Simulation summary

Within vdW-DF-C09, monoclinic V9Ir intermetallic (C2/m) is found to have an average DOS within approximately ±0.2 eV of the Fermi level of 1.148 states/eV per atom.
tetragonal Ti2MoPd intermetallic (P4/mmm) was studied in HSE06, where its average DOS within approximately ±0.2 eV of the Fermi level equals 0.494 states/eV per atom and its Fermi velocity averaged over the Fermi surface equals 4.616 10⁵ m/s.
monoclinic La3Te2S2 (C2/m) was studied in PBEsol, where its average DOS within approximately ±0.2 eV of the Fermi level equals 0.313 states/eV per atom.
tetragonal YSc2InC (yttrium scandium indium carbide) (P4/mmm) was studied in r2SCAN, where its average DOS within approximately ±0.2 eV of the Fermi level equals 0.133 states/eV per atom.